Q: What does PBEsol at r²SCAN's lattice give for a substitutional C impurity adjacent to a substitutional S impurity in elemental silicon (C3v-symmetric defect, net charge +1)?
A: The average distance between the defect C and its 3 neighbouring Si atoms in a supercell of 64 lattice sites sampled at a single k-point is 1.891 Å and the average distance between the defect S and its 3 neighbouring Si atoms in a supercell of 64 lattice sites sampled at a single k-point is 2.313 Å.

Q: What does r2SCAN meta-GGA give for a C dopant on an O site in alpha-quartz silicon(IV) oxide (C1-symmetric defect with net charge -2)?
A: The mean C–Si distance (defect C to 3 Si neighbours) is 1.761 Å and the total magnetic moment (spin contribution) is 0 μB.

Task: estimate the PBEsol at r²SCAN's lattice result for a C dopant on a N site adjacent to a C dopant on a N site in sinoite (disilicon dinitride oxide) (C1-symmetric defect with net charge 0).
Answer: mean C–Si distance (one C of the defect pair to 3 Si neighbours) 1.806 Å and average C–Si distance over 3 neighbors for the second of the defect's two C atoms 1.813 Å